{"formula": "PbSiCSn", "sg": "Pmm2", "xc": "mBEEF", "calculated E_gap [eV]": 0.00}